Computed values

| crystal | case | theory | remark | mean bond length ⟨r⟩ of the stretching bonds [Å] | Cartesian spring constant between the bonded atoms along the internuclear axis [eV/Å²] | contribution of the assigned motion to the band [%] |
|---|---|---|---|---|---|---|
| (101)-oriented alpha-cristobalite SiO₂ with 4.9 Q3 Si-OH surface sites per nm² | band of the symmetric N-C stretch of CH3 bonded to N (mixed with the rock of CH3 bonded to N; 3 modes per cell) at the reacting site after the step B-O-H* + Hf(NMe2)4 → B-O-Hf(NMe2)3* + HNMe2 (earlier: BCl3 binds at O-H and loses Cl as HCl, then H2O replaces the grafted group's Cl with OH, releasing HCl (twice)), lateral cell size 1.6 nm² | r2SCAN+rVV10 | the product may have lower forms | 1.451 | 20.1 | 67 |